First-principles data

- hydroxylated (0001) surface of α-Al₂O₃ with a bridging OH density of 15.3 nm⁻², F atom (bonded to Nb; accepting an H bond from O; one of 5 alike) of intact adsorbed NbF5, surface coverage 0.73 nm⁻²: r2SCAN+rVV10 (remark: a bond of the surface opens) length of the F–Nb bond 1.89 Å, d(H···A) of the H-bond accepted from O 1.88 Å, vertical position with respect to the top non-H surface atom prior to adsorption 2.5 Å